fluorinated (1̄11) surface of monoclinic ZrO₂ with 18.0 F atoms per nm², reaction ZrI3* + F* + HI(g) → ZrI4* + HF(g) at a top Zr atom (originally bonded to 6 F; already out on the surface, 6.4 Å from its lattice site), for a reconstructed variant of the surface, lateral cell area 1.33 nm² by RPBE//r2SCAN+rVV10 (remark: not checked against measurements; a state may be metastable; includes a rearrangement of the surface; the surface has many rebuilt forms, and lower ones may exist; the surface is metastable, as it has a lower form) -> energy of reaction for ligand uptake 0.82 eV
β-Si₃N₄, pair made of Ge replacing Si and antisite Si on the N sublattice (GeSi–SiN), charge +2, spin 1/2, on the N site with 3 Si at a mean 1.74 Å, about Cs symmetry, nucleus: N with 3 Si at 1.73 to 1.74 Å, 3.32 Å from the atom with the most spin, mean of 2 alike by r2SCAN on HSE06 geometries (remark: in a test radical the isotropic part was over 25% off the all-electron value) -> a_iso(¹⁴N) 14.1 MHz, dipolar hyperfine coupling T of ¹⁴N (A∥ = A_iso + 2T) 1.78 MHz
bond-breaking step CH₃OH* → CH₂OH* + hydrogen adatom on ruthenium (0001) with a preadsorbed CO density of 5.9 nm⁻², 1.02 nm² of surface per periodic cell by harmonic transition-state theory on RPBE//rev-vdW-DF2 (remark: any barrier to entering the layer is left out) -> log10(sr) at 300 °C, with sr the reactive sticking coefficient without blocking by the layer -12.4
α-In₂Se₃-type Ga₂S₃ monolayer, in a form with both metals fourfold, on the polar form's lattice by GGA-PBEsol (remark: not checked against measurements) -> relative energy with respect to the polar structure 119.91 meV per 5-atom cell
Al(hfac)(CH3)2 adsorbed on Rh(100), hfac: hexafluoroacetylacetonate by r2SCAN+rVV10//rev-vdW-DF2 (remark: the same calculation in rev-vdW-DF2 missed its lab check on binding energies) -> Gibbs free energy change on adsorption (harmonic) at 200 °C and 10 Pa -1.99 eV, Gibbs free energy change on adsorption (harmonic) at 300 °C and 10 Pa -1.64 eV, Gibbs free energy change on adsorption (harmonic) at 400 °C and 10 Pa -1.29 eV
adsorbed CH₃NCH₂ on Al/Ru-terminated RuAl(110) by detailed balance with unit sticking on rev-vdW-DF2 (remark: this method missed its lab check on binding energies) -> lg(k_des/s⁻¹) at T = 200 °C -2.2, lg(k_des/s⁻¹) at T = 300 °C 1.3, lg(k_des/s⁻¹) at T = 400 °C 3.8
the gas-phase protolysis SiH(N(CH3)2)3 + HBr → SiBr(N(CH3)2)3 + H2 by ωB97M-V//ωB97X-D3(BJ) -> Eckart tunnelling factor κ at 100 °C for the highest TS 1.1, Eckart tunnelling factor κ at 200 °C for the highest TS 1.1, Eckart tunnelling factor κ at 300 °C for the highest TS 1.1, Eckart tunnelling factor κ at 400 °C for the highest TS 1
Cl_i in a-InGaZnO₄, where at charge -1 it settles as chloride, Cl forming 2.42 Å and 2.45 Å bonds to Zn, Fermi level at the bottom of the conduction band, ½Cl₂ as the reference state by HSE06 (relaxed in HSE06) (remark: a learned potential made the glass; not checked against measurements; one site in one model; includes a lasting rearrangement of the glass) -> charged-state formation energy (q = -1) -0.89 eV
Si₂CN₄ [Aea2, No. 41], Cr replacing Si (CrSi) by r2SCAN with HSE06 band edges (remark: the carriers may be the host's own; a charge may not be stable; this method missed its lab check) -> minimum stable charge state -2 e
clean Ta(110), ordered monolayer of the alcohol C10H5F17O (R-OH → RO* + ½ H2, R = 1H,1H,2H,2H-perfluorodecyl), Γ = 2.61 molecules nm⁻², 1/cell by rev-vdW-DF2 (remark: this kind of calculation missed its lab check; such tilts were far too large) -> inclination of the molecular tails to the surface normal 50 degrees
amorphous In-Ga-O with In:Ga = 2:1, Ga atom (neighbours O at 1.83, 1.86, 1.88, 1.98 and 2.28 Å; nearest metal Ga at 2.88 Å; 2.76 Å from the defect) at interstitial H (charge +1; as a hydroxyl; nearest metals Ga at 2.4 Å, In at 2.6 Å, Ga at 2.7 Å, In at 2.7 Å and Ga at 2.8 Å) by r²SCAN (remark: not checked against measurements; a learned potential made the glass; without the cell's charged background, about 0.2 eV higher per unit of positive charge; with the core hole its sign may differ) -> ΔEB(Ga 1s, initial state) with respect to the pristine-film Ga average 0.32 eV, Ga 1s binding energy shift in the initial-state approximation, relative to the same atom without the defect 0.42 eV
clean Cu(111), surface Cu atom (bonded to 9 Cu, and to O of the adsorbate; 0.2 Å above the adsorbate-free surface's top heavy atom) beside intact adsorbed AlMe2(OiPr), 0.67 nm⁻² coverage by r2SCAN+rVV10 -> shortest Cu–Cu bond length 2.53 Å, longest Cu–Cu bond length 2.61 Å, copper–oxygen bond distance to the adsorbate 2.01 Å
aqueous-phase reaction of HF with SiH₂(SiH₃)-SiH₃ (Si cluster model) that breaks the Si-Si bond, with 6 extra explicit water molecules and 1 M etchant, via a direct route with no adduct, other than the lowest route identified by ωB97M-V/SMD//B3LYP-D4 (remark: this method missed its lab check) -> Δ‡G at 25 °C (greatest increase from the reactants or any preceding local minimum) 108.7 kJ/mol
alpha-Al2O3 [R-3c], Ca on Al's site next to Zn on Al's site, charge -1, spin 1/2, about C1 symmetry by DD-PBE0 on HSE06 geometries -> total spin-up minus spin-down population of the Al atoms -0.01 electrons, total spin-up minus spin-down population of the Ca atoms 0.01 electrons, total spin-up minus spin-down population of the O atoms 1.00 electrons, total spin-up minus spin-down population of the Zn atoms 0.00 electrons
low-cristobalite SiO₂(101) with 4.9 single silanol groups per square nanometre, reaction O-SiH2(NEt2)* + O3 → O-SiH2(NEtCHMe-OOOH)* (oxidant's insertion; following O-H* + SiH2(NEt2)2 → O-SiH2(NEt2)* + HNEt2; the grafted Si is bonded to one O of the surface), cell cross-section 1.63 nm² parallel to the surface by RPBE//r2SCAN+rVV10 (remark: not checked against measurements) -> ΔE_rxn from the separated reactants to the product, at the most favourable site found -1.58 eV
amorphous As2Se3, one triplet O2 molecule, at one cell's lowest site, centred 3.28 Å from the nearest atom of the undisturbed glass, closest contact O to Se 3.31 Å by r2SCAN+rVV10 (remark: not checked against measurements; a learned potential made the glass; the search can miss sites where the gas takes an electron or reacts) -> energy of solution from the gas phase (negative if energetically favourable) -0.23 eV, ZPE correction to E_sol 0.02 eV